| Crystal | Symmetry | System | Theory | Remark | Result |
|---|---|---|---|---|---|
| α-cristobalite SiO2(101) surface with 4.9 single silanols/nm² | - | etch step (*O)3Si(SH) + HCl(g) → (*O)2SiCl(SH) + *OH (HCl breaking the Si-O back bond), 1.63 nm² cell | rev-vdW-DF2//r²SCAN+rVV10 | not checked against measurements | adsorption energy before reaction (negative if bound) -0.36 eV; reaction energy (from the separated reactants to the product) 0.95 eV; reaction energy (from the separated reactants to the product, at the best site found) 0.11 eV |
| perovskite compound PbTiO3 | - | (001) film at +2% biaxial strain, space group Amm2, pseudocubic axes a ≤ b | PBEsol | not checked against measurements; the cell is polar, so this may be a frozen ferroelectric's response | ionic polarization from formal charges 54.6 μC/cm² |
| HCOOH* dissociation to HCOO* and H* on the Ru(0001) surface with 1.9 preadsorbed EtCp ligands per nm² | - | 1.59 nm² cell | rev-vdW-DF2 | this method missed its lab check on clean surfaces' barriers; the clean surface's cell may differ in width | energy of the transition state less that on the clean surface, both relative to the gas -0.09 eV |
| gas-phase dissociative ionization e⁻ + GaMe(NMe2) → GaMe⁺ + NMe2 + 2 e⁻ | - | - | PBE0-D3(BJ)//ωB97X-D3(BJ) | not checked against measurements | thermochemical threshold energy at 0 K 9.26 eV |
| atomic O adsorbed on a free monolayer of MoSe2 | - | coverage 0.66 per nm² | rev-vdW-DF2//r²SCAN+rVV10 | not checked against measurements | adsorption energy (negative if bound) -3.13 eV; adsorption energy (against half a free O2 molecule) -0.05 eV |
| silicon dangling bond with two Si neighbors and one O neighbor, near the interface between Si(001) and HfSiO4 | - | 0.6 Å into the Si from interface 2, the lower (001) face of Si against HfSiO4, total charge 0, reaction: Si• + H2 → Si-H + H | HISS | one path at one site in one model; the released atom ends up bonded, not free; the same calculation in HSE06 missed its lab check | forward barrier 0.94 eV; reverse barrier 1.47 eV; reaction energy (final less initial state) -0.53 eV |
| HfO2(-111) (monoclinic, hydroxylated, terminal OH 2.3/nm², bridging OH 2.3/nm²) | - | band of the skeletal bend at CH bonded to two C (mixed with the C-C stretch of CH bonded to two C; bend of CH bonded to two C; the highest in wavenumber of 3 such; one mode per cell) at the reacting site after the step OH* + aniline → NHPh* + H2O, 1.3 nm² cell | r²SCAN+rVV10 | the product may have lower forms | share of the named motion in the band 30 % |
| N dangling bond (backed by two Si) near the interface of nitrided SiO2 on Si0.75Ge0.25(110) strained to Si | - | 0.3 Å into the amorphous SiO2 from interface 2, total charge +1, reaction: N-H + H in a bond of the channel → bare N + H2 | HISS | one path at one site in one model; the atom ends bonded to another, not bare; not checked against measurements | reaction energy (final less initial state) 0.70 eV |
| SiHF* → SiF* + H* on Si/Ti-terminated Ti5Si3(0001) | - | - | RPBE//rev-vdW-DF2 | not checked against measurements; the program warned about an electronic state; its magnetic state may differ from rev-vdW-DF2's | reaction energy (each species adsorbed separately) -0.67 eV |
| interstitial F at the (211) twin boundary in C11b MoSi2 | - | one solute atom per 0.85 nm² | RPBE | not checked against measurements | Rice-Wang change in the work of separation per solute atom (negative if embrittling) (solute at its most stable site on either fracture surface) -3.66 eV |
| bare W(110) | - | reaction MoF6 → MoF5* + F* at a full inhibitor layer of acetic acid (bound by AcOH → C2H3O2* + ½ H2; 7.4 per nm²), less one molecule per cell,, 1.48 nm² cell, gas at 10 Pa | transition-state theory on r²SCAN+rVV10 | not checked against measurements; each molecule is taken to wait as the bound ion; the adsorbed precursor is ionized, so this holds only at about one per cell; with estimated vibrations | Arrhenius activation energy of the reaction from the adsorbed state (400 °C) 1.05 eV; log10 of the prefactor of the reaction from the adsorbed state in s⁻¹ (400 °C) 12.0; log10 of the rate constant of the reaction from the adsorbed state in s⁻¹ (400 °C) 4.1; log10 of the forward rate per site in s⁻¹, ignoring the reverse reaction (400 °C) 3.8 |
| alpha-beryllium monoxide | - | Ga substitutional on Be, charge +1, no free-carrier scattering, 1e20 defects/cm³, averaged over directions | r²SCAN + T-matrix and Boltzmann transport | this method missed its lab check on dopants that give free carriers; the defect's scattering is probably a little low | lattice thermal conductivity at 300 K (free paths limited by boundaries to 20 nm) 44.7 W/(m K); lattice thermal conductivity at 300 K (free paths limited by boundaries to 100 nm) 95.5 W/(m K); lattice thermal conductivity at 300 K (free paths limited by boundaries to 1000 nm) 143 W/(m K) |
| epitaxial Mo strained to the in-plane lattice of V(110) | - | - | PBEsol | the same calculation in r2SCAN+rVV10 missed its lab check on wetting | energy per atom to add monolayer 1 from the unstrained bulk metal (negative if it wets) -0.06 eV; energy per atom to add monolayer 2 from the unstrained bulk metal 0.28 eV; energy per atom to add monolayer 3 from the unstrained bulk metal 0.19 eV; change in surface energy from the first monolayer, against the bulk metal -0.15 J/m²; binding energy per atom of the first monolayer against free atoms (positive if bound) 7.18 eV; energy per atom to bury the first monolayer under the substrate's top layer 0.09 eV |
| the reaction PF2O* → PF2* + O* on Rh(111) | - | - | harmonic transition-state theory on optB88-vdW//rev-vdW-DF2 | the same calculation in rev-vdW-DF2 missed its lab check on barriers | log10 of the forward rate constant in s⁻¹ (200 °C) -2.8; log10 of the forward rate constant in s⁻¹ (300 °C) -0.1; log10 of the forward rate constant in s⁻¹ (400 °C) 1.8; log10 of the backward rate constant in s⁻¹ (300 °C, per site at unit coverages) 2.5 |
| Ga-Sb bond breaking by acid hydrolysis (H3O⁺, aqueous) in the GaCl2(H2O)-SbH2 cluster model of GaSb | - | 3 further explicit waters, etchant at 1 mol/L, hydrolysis | ωB97M-V/SMD//B3LYP-D4 | this method missed its lab check; includes the metal's uptake of water; the metal may hold too few waters | electronic energy of the reactant complex relative to the separated reactants -48.5 kJ/mol; electronic energy of the first transition state relative to the separated reactants (2 H transfers) 35.3 kJ/mol; electronic energy of the intermediate relative to the separated reactants (with the bond whole and no new group other than water on the metal) -2.2 kJ/mol; electronic energy of the second transition state relative to the separated reactants (Ga-Sb breaks) 13.7 kJ/mol; electronic energy of the product complex relative to the separated reactants -26.7 kJ/mol |
| gaseous Cr(CO)5 | - | name: pentacarbonylchromium | B2GP-PLYP-D3(BJ)//ωB97X-D3(BJ) | not checked against measurements; the double hybrid and the other functionals disagree; spin-contaminated | vertical electron affinity 0.99 eV |
| rutile TiO2 supercell (8 formula units) with 1 Dy and 1 Ta substituting for Ti atoms | - | lowest arrangement found, stress-free, space group Cm, the ideal rutile cell's axes a ≤ b | r²SCAN+rVV10 | not checked against measurements | lattice constant a 4.690 Å; lattice constant b 4.690 Å; lattice constant c 3.037 Å; volume per formula unit 33.38 Å³; largest deviation of a cell angle from 90° 1.8 degrees |
| zinc-blende GeSi | F-43m | S substitutional on Si, an ordered alloy, charge 0, atom: Ge with 3 Si at 2.39 Å and 1 S at 2.48 Å, 2.5 Å from the defect | HSE06 ΔSCF on r²SCAN geometries | such values missed their lab check; one k-point can split like atoms by about 0.3 eV | core-level Ge 2p binding-energy shift (relative to the perfect crystal) 0.10 eV |
| clean surface of InGaZnO4 in the amorphous phase | - | C atom (bonded to 3 H and N; one of 2 alike) of intact adsorbed SiMe3(NMe2), coverage 0.86 per nm² | PBEsol ΔSCF on r²SCAN+rVV10 geometries | its lab check passed, but had no case like this; one small patch, and a learned potential made the glass | core-level C 1s binding energy (from the vacuum level of the adsorbate-free surface, calibrated to one measured line) 291.41 eV |
| gaseous BCl3(py) | - | name: trichloro(pyridine)boron | ωB97X-D3(BJ) | - | Hirshfeld charge on the B atom 0.08 e; least positive Hirshfeld charge on one Cl atom -0.18 e; most positive Hirshfeld charge on one Cl atom -0.15 e; Hirshfeld charge on the pyridine ligand 0.42 e |
| adsorbate-free Ir(111) | - | surface Ir atom (bonded to 9 Ir, and to N of the adsorbate; 0.3 Å above the adsorbate-free surface's top heavy atom; one of 3 alike) beside intact adsorbed ZrCp(NMe2)3, coverage 0.98 per nm² | r²SCAN ΔSCF on r²SCAN+rVV10 geometries | its lab check passed, but had no case like this; at best metastable, as a reacted form is lower | core-level Ir 4f7/2 binding energy (from the Fermi level, calibrated to one measured line) 60.62 eV; core-level Ir 4f7/2 binding-energy shift (relative to the substrate's own line) -0.19 eV; initial-state part of the Ir 4f7/2 shift (relative to the substrate's own line) -0.30 eV; final-state (screening) part of the Ir 4f7/2 shift (relative to the substrate's own line) 0.11 eV |
| gaseous Al(OH)3 | - | name: trihydroxoaluminium | ωB97M-V//ωB97X-D3(BJ) | - | O 2p share of the orbital emptied by vertical ionization 98 %; root-mean-square radius of the orbital emptied by vertical ionization 1.8 Å |
| Si(001)-(2×1):H surface with SB steps of the rebonded type, bare only at the reaction site | - | reaction Ga(CH3)3(g) → Ga(CH3)2* + CH3* (dissociative adsorption) at two neighbouring rebonded atoms at a step's foot (bare Si and bare Si), 4.73 nm² cell | r²SCAN+rVV10 | - | length of the new Ga-Si bond in the product 2.40 Å; length of the new C-Si bond in the product 1.89 Å |
| gaseous As(CF3)2⁺ | - | rearranged, cation of: bis(trifluoromethyl)arsenic | ωB97M-V//ωB97X-D3(BJ) | - | ground-state spin multiplicity 1 |